- Ti4LaPb2LiO12 (space group I4/mmm, no. 139): LDA lowest zone-center optical phonon frequency (negative if imaginary) -194.0 cm-1
- Bi12Os4La (space group Im-3, no. 204): PET-MAD-S 1.6 (machine-learned potential) (remark: without LO-TO splitting) maximum zone-center phonon frequency (no LO-TO splitting) 171 cm-1
- InGa2AlS6 (space group R3): LDA hole effective mass (harmonic mean over directions) 0.602 mₑ
- NiTi7Si8 (space group Pm, no. 6): PBE density of electronic states g(E) within roughly 0.4 eV on either side of the Fermi level 0.576 states/eV per atom